Calculated properties

MACE-MPA-0+D3(BJ) (machine-learned potential) run on Cd₃PbSe₄ in Pm finished: bulk modulus = 25 GPa
SevenNet-0 (machine-learned potential) run on BiInO₄ in P2/c, chlorine-for-oxygen substitution (ClO) (next to 2 Bi and 1 In), 1 in 16 finished: substitution energy = 1.06 eV
SCAN+rVV10 run on AgCsS₃ in C2/c, (001) facet, 10.3 Å film finished: ionization energy = 4.80 eV
r²SCAN+SOC run on AlB2-type B₂Cr, zirconium-for-chromium substitution (ZrCr), 1 in 8 finished: density of states within about 0.4 eV of the Fermi level = 0.331 states/eV per atom, net spin moment of the cell = 14.27 μB, largest spin moment on one atom = 2.251 μB, largest orbital moment on one atom, in size = 0.012 μB
TM run on CaIn2Ge2 in P-3m1, La substituting for Ca, 1 in 6 (remark: doubtful: it includes the strain energy of another functional's geometry) finished: substitution energy = -0.58 eV
vdW-DF-C09 run on B19 IrW in Pmma finished: computed band gap = 0.00 eV
optB88-vdW run on Pt₇Si₂Zr in I4/mmm, (100) facet, 6.0 Å film finished: work function = 5.28 eV
r²SCAN+rVV10 run on S₃Ti in P2₁/m, manganese-for-sulfur substitution (MnS) (site 1 of 3), 1 in 24 finished: lattice constant a = 4.995 Å, lattice constant b = 3.402 Å, lattice constant c = 8.914 Å, mean distance from the doped site to its nearest neighbour = 2.304 Å, change in volume per atom = 1.196 %
PBEsol run on BNb₅Si₃ in P6₃/mcm, gallium-for-boron substitution (GaB), 1 in 4 finished: substitution energy = 2.02 eV
PET-OMat-S (machine-learned potential) run on CuIn₂ in I4₁/acd, neutral copper-on-indium antisite (CuIn) (10-fold site), 24-atom cell, In-rich finished: formation energy = 0.84 eV
r2SCAN run on Al₁₁InP₂Sb₁₀ in Amm2 finished: formation energy = -0.30 eV per atom
r2SCAN run on Au₂CaMg, (10-10)-oriented film, about 9 Å thick (on the ordered crystal's own axes) finished: computed band gap = 0.00 eV
HSE06 run on BrHSTl₂, (100)-oriented film, about 12 Å thick (on the ordered crystal's own axes), with Cs for the outermost Tl finished: electron affinity = 1.84 eV
HSE06 run on ordered PdGe₀.₅Si₀.₅ in P4mm, platinum-for-palladium substitution (PtPd) (10-fold site), 1 in 16 finished: density of states within about 0.4 eV of the Fermi level = 0.216 states/eV per atom
MACE-MPA-0 (machine-learned potential) run on Bi₃Cs₃S₃Se₂Te in Cm finished: shear modulus (Hill average) = 15.81 GPa, Young's modulus (Hill average) = 40.47 GPa, highest zone-centre vibration of the computed cell = 214.3 cm⁻¹, energy of mixing from CsBiSTe and CsBiSSe in the R3m structure = 6.197 meV/atom, Poisson's ratio (Hill average) = 0.280, longitudinal speed of sound in a polycrystal = 3.030 km/s
HSEsol run on Al₄GaInP₆ in P3m1, neutral indium-on-phosphorus antisite (InP) (site 5 of 6), 36-atom cell (remark: doubtful: the moment doesn't fit the electron count, so bands are partly filled on this k-mesh) finished: computed widest gap near the Fermi level = 0.555 eV, computed gap between filled and empty levels = 0.000 eV, net spin moment of the cell = 1 μB, largest spin moment on one atom = 0.185 μB
r2SCAN run on AuSnSrZn₂ in I4mm, (100) facet, 6.7 Å film finished: work function = 3.75 eV
SevenNet-0 (machine-learned potential) run on ordered Ga₀.₆Al₀.₄P₀.₆Sb₀.₄ in Imm2 finished: lowest optical phonon at the zone centre (negative if imaginary) = 44.80 cm⁻¹
HSE06 run on reidite (O₄SiZr) in I4₁/a, rhenium-for-zirconium substitution (ReZr), 1 in 8 (remark: doubtful) finished: computed widest gap near the Fermi level = 2.868 eV; vs experiment: undoped O4SiZr (amorphous): band gap 6.0 eV
PBEsol+D3(BJ) run on BaCaSr2Zn2Bi4 in Cm (remark: doubtful: it includes the strain energy of another functional's geometry) finished: energy of mixing from BaSrZnBi2 and CaSrZnBi2 in the Cmc21 structure = 2.154 meV/atom
PBEsol run on OSb₂Sr₄ in I4mm (remark: doubtful) finished: mean electronic relative permittivity = 9.643, long-wavelength refractive index (mean over directions) = 3.105
EAM (force field) run on MoPt5 in Cmmm finished: volume = 15.2 Å³ per atom
r²SCAN+SOC run on Cs2GeI4 in I4/mmm, (100) surface, 14.5 Å film (remark: doubtful: it includes the strain energy of another functional's geometry) finished: surface energy = 0.14 J/m²
HSE06 run on Sr2MgRhO6 in I4/m (remark: not the ground state) finished: density of states within about 0.4 eV of the Fermi level = 0.029 states/eV per atom, spin polarisation near the Fermi level = -99.20 %, largest spin moment on one atom = 1.456 μB
PBEsol run on B₂Ta₂W in P4/mbm, (100) facet, 9.1 Å film finished: surface energy = 4.06 J/m²
HSE06 run on HfTa5N6 in P-3m1, P substituting for N (site 3 of 3), 1 in 24 finished: substitution energy = 2.21 eV
HISS run on AgBaPdZn₂ in F222 finished: computed band gap = 0.00 eV
BEEF-vdW run on Nb4VGa3 in I4/mcm, (101) surface, 8.9 Å film finished: density of states within about 0.2 eV of the Fermi level = 0.983 states/eV per atom
PBEsol run on GaRh₄Sc₂Zn in P4/mmm, neutral zinc-on-rhodium antisite (ZnRh), 32-atom cell finished: density of states within about 0.4 eV of the Fermi level = 0.284 states/eV per atom
PBEsol run on LaMn2BSi2 in P4/mmm finished: density of states within about 0.4 eV of the Fermi level = 0.620 states/eV per atom, spin polarisation near the Fermi level = -15.58 %, largest spin moment on one atom = 0.508 μB
RS-DDH run on ferroelectric LiNbO3 in R3c finished: computed widest gap near the Fermi level = 5.532 eV, computed gap between filled and empty levels = 5.532 eV; vs experiment: optical gap 3.72 eV (single crystal, undoped)
HSE06 run on AcNaPb₂S₄ in I4/mmm, (100) facet, 8.9 Å film finished: electron affinity = 2.93 eV